Calculated properties

CrB-type NdGa
functional: DFT (r2SCAN)
absorption cross section per unit volume of a small sphere in water from 400 to 700 nm: 17 μm²/μm³
absorption cross section per unit volume of a small sphere in water from 700 to 1350 nm: 7.3 μm²/μm³

monoclinic Cu₇Zn₃ (No. 12)
functional: DFT (r2SCAN)
bare intraband plasma frequency ħω_p: 9.00 eV
minimum unscreened plasma energy over polarizations: 8.90 eV
lowest plasmon excitation energy: 10.51 eV
localized surface plasmon resonance quality factor −ε1/ε2 at 633 nm: 5.4
solar absorptance at zero transmittance: 16 %
VLT (10 nm film): 53 %

triclinic ReH₇C₂O₅ (No. 2)
functional: r2SCAN+rVV10
theoretical direct band gap: 3.64 eV
theoretical fundamental gap including spin–orbit effects: 3.55 eV

Ca2Au6GeSi (Pmmn)
functional: DFT (r2SCAN)
volume: 21.6 Å^3/atom

trigonal Sc₄Sn₂CN (No. 164)
functional: DFT (r2SCAN)
N(EF) with SOC: 0.40 per eV per atom

tetragonal Ba₂Pt₃CuZn₄ (No. 115)
functional: DFT (r2SCAN)
interband contribution to ε2 at 0.5 eV: 54
interband contribution to ε2 at 0.75 eV: 42
interband contribution to ε2 at 1 eV: 35
interband contribution to ε2 at 1.25 eV: 30
interband contribution to ε2 at 1.5 eV: 25
interband contribution to ε2 at 2 eV: 14

tetragonal Ba₂Ag₄Zn₃Ga (No. 115)
functional: DFT (r2SCAN)
remark: metallic, and in good metals electrons carry most of the heat
K/G: 5.44
longitudinal sound velocity: 3.06 km s⁻¹
speed of sound (transverse waves): 1.17 km s⁻¹
average sound velocity: 1.33 km s⁻¹
Debye temperature θD: 139 K
theoretical minimum κL: 0.37 W/m-K

rhombohedral Pt₂AuZn (No. 166)
functional: DFT (r2SCAN)
Pt 5d PDOS per atom integrated over occupied states: 9.2
Pt 5d-band center vs. EF (occupied states): -3.23 eV
Au 5d PDOS per atom integrated over occupied states: 9.7
Au 5d-band center vs. EF (occupied states): -4.33 eV
Zn 3d PDOS per atom integrated over occupied states: 10
Zn 3d-band center vs. EF (occupied states): -7.54 eV